Simulation summary

Al3 Mn2 Pt1 in Pmmm, magnetic moments in a 90° spiral
functional: LDA
remark: doubtful: it includes the strain energy of another functional's geometry
energy difference ΔE with respect to the FM-initialised solution: 1.985 meV per Mn atom